Simulation summary

r2SCAN meta-GGA predicts that tetragonal SnPd₅Si(001) (P4/mmm, #123) has a surface energy per unit area of 1.4 J/m2.
RPBE predicts that monoclinic Sn₆In₅ (C2/m, #12) (face: (0 1 0)) (remark: on (010)) has an E_pzc from RPBE of -1.03 V and a RPBE electric double-layer capacitance of 21.0 μF/cm².
HSEsol predicts that monoclinic Cu₁₅LiCs₁₆Se₁₆ (C2/m, #12) has a magnetic moment of 0.0 μB/atom.
r2SCAN+U+rVV10 predicts that tetragonal WFe₂O₆(110) (P4₂/mnm, #136) has an ionization energy of 7.9 eV.
r2SCAN+rVV10 predicts that tetragonal Cu₅S₄ (I4̄2m, #121) has a ΔHf of -0.3 eV/atom.
r2SCAN meta-GGA predicts that tetragonal Mo₃Ta₅ (P4/mmm, #123) has a current spin polarisation (positive for majority spin) of 0.00 %, a minimum plasma energy ħω_p over all directions of 5.44 eV, a largest principal plasma frequency of 7.34 eV, a ρ0λ of 7.0 10⁻¹⁶ Ω m², a product of bulk resistivity and mean free path along the most favourable axis of 5.8 10⁻¹⁶ Ω m² and a resistivity times electron mean free path along the axis where the product is largest of 11.7 10⁻¹⁶ Ω m².
vdW-DF3-opt2 gives orthorhombic AlYC (Cmcm, #63) a magnetic moment of 0.0 μB/atom.
r2SCAN meta-GGA gives cubic BiHgTi₆(221) (Pm3̄, #200) a surface energy per unit area of 1.7 J/m2.
r2SCAN meta-GGA predicts that trigonal Ta₄Ca₅O₁₅ (P3̄c1, #165) has a volume per atom of 13 Å^3/atom.
r2SCAN+rVV10 gives the neutral V_{Ag} defect in tetragonal In₂AgSbTe₂ (I4̄m2, #119) (Ag-rich growth conditions) a formation enthalpy of 0.4 eV.
band alignment in G0W0 (on r2SCAN's bands) gives trigonal Bi₂Sr₂Te₅(0001) (P3̄m1, #164) an ionization energy (G0W0) of 5.83 eV, an E_vac − E_CBM (G_0W_0) of 4.74 eV, a G0W0 hole injection barrier from silicon at the most stable surface of -0.10 eV, a lowest carrier injection barrier from silicon in single-shot GW of -0.12 eV and a G0W0 conduction band offset at the most stable surface relative to silicon of -0.12 eV.
the study of doping limits (r2SCAN+rVV10, against HSE06's band edges) predicts that tetragonal ZnAg₂SiTe₄ (I4̄, #82) has an n-type pinning energy below the CBM of 0.99 eV and a lowest Fermi level attainable by p-type doping, referenced to the VBM of 0.02 eV.
RPBE gives the (110) surface of Pt2Mo-type MoNi2 (Immm) an Ead of H using RPBE of -0.56 eV, a ΔE_ads(CH₃) at the RPBE level of 0.57 eV and a RPBE-calculated ΔE_ads(H) − ΔE_ads(CH₃) of -1.13 eV.
HSE06 hybrid DFT predicts that Zn2GaAsN4 (I-4) has a computed direct band gap of 3.09 eV, a mass density of 6.04 g/cc and an energy relative to competing phases of 42 meV per atom.
r2SCAN meta-GGA predicts that anti-La2O3-type Mg₃N₂ has a mass density of 2.93 g/cc, an energy relative to competing phases of 133 meV per atom and an E_coh per atom of 3.73 eV/atom. In experiments on Mg3N2 (Ia-3), the density is 2.712 g/cm³ (298 K) and the cohesive energy is 439.58 kcal/mol (0 K).
r2SCAN meta-GGA gives orthorhombic Hf₂₄LiSi₁₅ (Imm2, #44) a ΔHf of -0.8 eV/atom.
an optimally tuned hybrid (PBE-based) predicts that trigonal BiSrSbO₆ (P312, #149) has a tuned amount of Fock exchange in the short range of 22.9 % and a mean-square spread of the Wannier orbital chosen for optimal tuning of 0.94 Å².
PBE0 gives CrZr7(P2O7)8 (P-1) a volume per atom of 15 Å^3/atom.
the study of a defect (r2SCAN, against HSE06's band edges) predicts that the Cuᵢ defect in orthorhombic W₃Y₂O₁₂ (Pbcn, #60) has an energy of formation of the defect with the Fermi energy at the gap centre, in the growth limit that favours it of 0.86 eV and an interstitial formation energy at mid-gap (elemental reference) of 0.63 eV.
r2SCAN, against HSE06's band edges predicts that the Zn_{Ga} defect in monoclinic Ga₂O₃ has an acceptor ionisation energy (EA − EV) of 1.47 eV and a trap depth of the deepest defect level, relative to the nearest band edge of 1.47 eV.
r2SCAN+rVV10 gives cubic Pd₃Zr₃Sb₄(332) (I4̄3d, #220) (remark: may be polar) a surface energy per unit area of 1.5 J/m2.
HSE06 hybrid DFT gives trigonal Ti₄Li₂O₉ (P3̄c1, #165) a computed direct band gap of 4.77 eV, a mass density of 3.87 g/cc and an energy relative to competing phases of 14 meV per atom.
r2SCAN meta-GGA predicts that tetragonal Cu₁₆Ni₄₇Na (I4/mmm, #139) has a mass density of 9.13 g/cc, an energy relative to competing phases of 87 meV per atom, an E_coh per atom of 4.32 eV/atom and a density of states at the Fermi level of 0.81 per eV per atom.
HSE06 hybrid DFT gives Ag2AlBSe4 (I-4) a computed direct band gap of 2.45 eV and a computed band gap with SOC of 2.41 eV.